formula & symmetry & functional & result \\
\hline
P2 Pt8 Y1 & #12 & GGA-PBEsol & ρ_ph(300 K) along the most conductive axis 24.96 micro-ohm cm; maximum-to-minimum directional resistivity ratio 1.94; resistivity due to phonon scattering at 77 K, calculated with Ziman's formula 6.24 micro-ohm cm; temperature coefficient of resistivity (TCR) due to electron-phonon scattering at room temperature 0.351 % per K; Drude relaxation time at room temperature 12.0 fs; ħω_p (PBEsol) 3.61 eV \\
Cd7 Cs3 & #65 & GGA-PBEsol & ρ_ph(300 K) along the most conductive axis 137.78 micro-ohm cm; maximum-to-minimum directional resistivity ratio 1.46; resistivity due to phonon scattering at 77 K, calculated with Ziman's formula 39.81 micro-ohm cm; temperature coefficient of resistivity (TCR) due to electron-phonon scattering at room temperature 0.336 % per K; Drude relaxation time at room temperature 4.1 fs; ħω_p (PBEsol) 2.69 eV \\
Cu3 Zr4 & #139 & r²SCAN & ρ_ph(300 K) along the most conductive axis 34.54 micro-ohm cm \\
N4 Y1 Zr3 & #221 & r²SCAN & ρ_ph(300 K) along the most conductive axis 16.88 micro-ohm cm \\
ZrNb2C3 & P-3m1 & GGA-PBEsol & ρ_ph(300 K) along the most conductive axis 21.36 micro-ohm cm; maximum-to-minimum directional resistivity ratio 1.03; resistivity due to phonon scattering at 77 K, calculated with Ziman's formula 1.94 micro-ohm cm; temperature coefficient of resistivity (TCR) due to electron-phonon scattering at room temperature 0.446 % per K; Drude relaxation time at room temperature 7.2 fs; ħω_p (PBEsol) 5.58 eV \\
C4 Hf1 Ta3 & #221 & GGA-PBEsol & ρ_ph(300 K) along the most conductive axis 14.77 micro-ohm cm; maximum-to-minimum directional resistivity ratio 1.00; resistivity due to phonon scattering at 77 K, calculated with Ziman's formula 2.13 micro-ohm cm; temperature coefficient of resistivity (TCR) due to electron-phonon scattering at room temperature 0.411 % per K; Drude relaxation time at room temperature 6.2 fs; ħω_p (PBEsol) 7.30 eV \\
Ca2 Ge1 Zn5 & #63 & r²SCAN & ρ_ph(300 K) along the most conductive axis 36.98 micro-ohm cm \\
N2 O1 Ti6 & #58 & GGA-PBEsol & ρ_ph(300 K) along the most conductive axis 17.70 micro-ohm cm; maximum-to-minimum directional resistivity ratio 2.56; resistivity due to phonon scattering at 77 K, calculated with Ziman's formula 1.95 micro-ohm cm; temperature coefficient of resistivity (TCR) due to electron-phonon scattering at room temperature 0.451 % per K; Drude relaxation time at room temperature 18.3 fs; ħω_p (PBEsol) 3.04 eV \\